{"formula": "wurtzite AlN co-doped with Zn (25% of cation sites) and Si (25% of cation sites)", "case": "cell and ions relaxed to zero stress, single Al24Zn12Si12N48 SQS cell", "xc": "r²SCAN+rVV10", "ECN(Al)": 3.9, "average bond length lav of Al [Å]": 1.881, "ECN(Zn)": 3.9, "average bond length lav of Zn [Å]": 2.007, "ECN(Si)": 3.8, "average bond length lav of Si [Å]": 1.758}
{"formula": "vacancy-compensated Al-doped Pca2₁ Hf0.5Zr0.5O2, Al on 6.25% of cation sites and vacancies on 1.56% of O sites", "case": "cell and ions relaxed to zero stress, single Hf15Zr15Al2O63 SQS cell", "xc": "r²SCAN+rVV10", "ECN(Al)": 5.0, "average bond length lav of Al [Å]": 1.899, "ECN(Hf)": 6.6, "average bond length lav of Hf [Å]": 2.126, "ECN(Zr)": 6.5, "average bond length lav of Zr [Å]": 2.135}
{"formula": "h-BN-like AlN with 16.7% Sc substitution on the cation sublattice, layers constrained to be planar", "case": "Al40Sc8N48 SQS supercell, one configuration, coherent with wurtzite (0001) at +2% biaxial strain", "xc": "r²SCAN+rVV10", "ECN(Al)": 4.0, "average bond length lav of Al [Å]": 1.891, "ECN(Sc)": 4.6, "average bond length lav of Sc [Å]": 2.055, "ECN(N)": 4.0, "average bond length lav of N [Å]": 1.912}
{"formula": "Al+V co-substituted ZrO2 with the tetragonal P42/nmc structure (cation-site fractions: 6.25% Al, 6.25% V)", "case": "cell and ions relaxed to zero stress, single Zr28Al2V2O64 SQS cell", "xc": "r²SCAN+rVV10", "remark": "the tetragonal cell is distorted, and is tetragonal only on average", "ECN(Al)": 4.9, "average bond length lav of Al [Å]": 1.873, "ECN(Zr)": 6.6, "average bond length lav of Zr [Å]": 2.142, "ECN(V)": 4.0, "average bond length lav of V [Å]": 1.734}